DFT results

With CAM-B3LYP, we obtain for NdN (Fm-3m) (on the r2SCAN structure) (remark: 4f levels left out) a calculated smallest direct gap of 3.39 eV. Calculations on columbite calcium metaniobate (r2SCAN-optimized structure) with DFT-HSE06 yield a calculated smallest direct gap of 5.43 eV. Calculations on KSbSe₂ (P1̄) (geometry from r2SCAN plus rVV10 nonlocal correlation) with DD-RSH-CAM with spin-orbit coupling yield a calculated smallest direct gap of 2.41 eV. With DD-r2SCANH with spin-orbit coupling, we obtain for paraelectric antimony sulfoiodide (Pnma) (geometry from r2SCAN plus rVV10 nonlocal correlation) a calculated smallest direct gap of 2.30 eV. Measurements on it find a smallest direct gap of 1.88 eV (paraelectric, along c, 298 K, E parallel to c, absorption edge).